Calculated properties

| Compound | Functional | Remark | Result | experiment |
|---|---|---|---|---|
| Ga on GaAs(001) | r²SCAN with HSE06 band edges | this method failed a lab check: a barrier's change between two contacts on one III–V crystal; this method failed a lab check: a barrier's change between two nitrides or other such compounds on Si or Ge | n-type barrier height 0.782 eV; p-type barrier height 0.444 eV | Ga on GaAs: Schottky barrier for electrons = 0.9 eV (single crystal, 2e+17 carriers per cm³, n-type, capacitance-voltage), Schottky barrier for holes = 0.56 eV (single crystal, (110) face, in situ cleaved, p-type, UPS) |
| Rh/AlP(001) Schottky contact | r²SCAN with HSE06 band edges | this method failed a lab check: a barrier's change between two contacts on one III–V crystal; this method failed a lab check: a barrier's change between two nitrides or other such compounds on Si or Ge | n-type barrier height 0.714 eV; p-type barrier height 1.54 eV | - |
| Ca/InGaP2(001) Schottky contact | r²SCAN with HSE06 band edges | this method failed a lab check: a barrier's change between two contacts on one III–V crystal; this method failed a lab check: a barrier's change between two nitrides or other such compounds on Si or Ge | n-type barrier height 0.221 eV; p-type barrier height 1.51 eV | - |
| P63/mmc Ti(10-10) on I41/amd YPO4(100), fit 3 | r²SCAN+rVV10 with HSE06 band edges | this method failed a lab check: a barrier's change between two metals on one substrate | n-type barrier height 2.38 eV; p-type barrier height 5.49 eV | - |
| Pd3S(001) on a monoclinic Al2O3(100) substrate | r²SCAN+rVV10 with HSE06 band edges | this method failed a lab check: a barrier's change between two metals on one substrate | n-type barrier height 2.95 eV; p-type barrier height 3.69 eV | - |
| 1L-HfS2/Mg(0001) | r²SCAN+rVV10 with HSE06 band edges | this method failed a lab check: a barrier's change between two contacts, against spectra | n-type barrier height 0.252 eV; p-type barrier height 1.80 eV | - |
| tetragonal MoO2(001) on an InSe(0001) [P-6m2] substrate | r²SCAN+rVV10 with HSE06 band edges | this method failed a lab check: a barrier's change between two metals on one substrate | n-type barrier height -0.260 eV; p-type barrier height 1.36 eV | - |
| P6222 NbGe2(0001) on I-42m Cu2ZnSiTe4(001) | r²SCAN+rVV10 with HSE06 band edges | this method failed a lab check: a barrier's change between two metals on one substrate | n-type barrier height 0.231 eV; p-type barrier height 0.647 eV | - |
| ZrSi2/Ga2AsSb(001) Schottky contact | r²SCAN with HSE06 band edges | this method failed a lab check: a barrier's change between two contacts on one III–V crystal; this method failed a lab check: a barrier's change between two nitrides or other such compounds on Si or Ge | n-type barrier height 0.293 eV; p-type barrier height 0.118 eV | - |
| ScPd3(100) on a ThO2(111) substrate, fit 3 | r²SCAN+rVV10 with HSE06 band edges | this method failed a lab check: a barrier's change between two metals on one substrate | n-type barrier height 2.95 eV; p-type barrier height 3.08 eV | - |
| Pm(0001) on a RuAs2(001) substrate | r²SCAN+rVV10 with HSE06 band edges | this method failed a lab check: a barrier's change between two metals on one substrate; 4f levels left out | n-type barrier height 0.582 eV; p-type barrier height 0.416 eV | - |
| MoSi2(101) on an YPO4(100) substrate | r²SCAN+rVV10 with HSE06 band edges | this method failed a lab check: a barrier's change between two metals on one substrate | n-type barrier height 2.97 eV; p-type barrier height 4.90 eV | - |
| Co2FeGa(110) on a PrScO3(001) substrate, fit 2 | r²SCAN+rVV10 with HSE06 band edges | this method failed a lab check: a barrier's change between two metals on one substrate; 4f levels left out | n-type barrier height 2.58 eV; p-type barrier height 3.48 eV | - |
| Pnnm NiSb2(010) on Pnma Ca2Ge(011) | r²SCAN+rVV10 with HSE06 band edges | this method failed a lab check: a barrier's change between two metals on one substrate | n-type barrier height 0.699 eV; p-type barrier height -0.00444 eV | - |
| IrGe/Si(111) Schottky contact | r²SCAN with HSE06 band edges | - | n-type barrier height 0.690 eV; p-type barrier height 0.429 eV | - |
| Ir(001)/orthorhombic perovskite-type LaInO3(100) | r²SCAN+rVV10 with HSE06 band edges | - | n-type barrier height 1.70 eV | - |